First-principles data

Task: estimate the HSE06-D3(BJ)//r²SCAN+rVV10 result for the reaction N-H* + AlMe3 → N-AlMe2* + CH4 (first ligand exchange) on α-cristobalite SiO2(101) with 4.9 NH2 per nm² (1.63 nm² cell) (remark: r2SCAN+rVV10 missed its lab check on barriers; the surface is metastable, as it has a lower form).
Answer: activation barrier (from the adsorbed state) 1.26 eV, transition-state energy (relative to the separated reactants) -0.31 eV and reverse barrier (from the adsorbed products) 1.42 eV